formula	symmetry	method	E_form [eV per atom]
NaKCs₄At₆	C2/m	DFT-PBEsol	-1.44